First-principles data

Substitutional Os on the Mo site at the 1/2⟨111⟩ 71° mixed dislocation in cubic Mo in Im-3m, cubic (1/2⟨111⟩(110) slip system, dislocation line along ⟨111⟩, one defect every 8.1 Å along the dislocation) was studied in PBEsol (remark: the same calculation in r2SCAN missed its lab check in other metals), where its binding energy to the dislocation (positive = attractive) equals 0.62 eV.

Within r2SCAN, a technetium-on-zirconium substitution in monoclinic ZrO2 in P2_1/c, monoclinic (total spin moment of 2 μB in the -3 charge state and 1 μB in the -4 charge state, with a metastable structure in the -3 charge state) (remark: one charge is never the lowest (negative U); this method missed its lab check) is found to have a (3-/4-) thermodynamic transition level above the valence band edge of 3.93 eV and a (3-/4-) thermodynamic transition level below the conduction band edge of 0.23 eV.